Computed values

We ran vdW-DF-cx on the neutral Zn(i) defect in ZnCd3Se4 in P-43m, #215 (32-atom supercell, referenced to the pure elements) (remark: doubtful: it includes the strain energy of another functional's geometry) and found that its E_f is 1.6 eV.

When a Fr5HF4(001) slab in I4/m, #87 (6.1-Å-thick slab) is calculated with HISS, the ionization energy is 4.2 eV.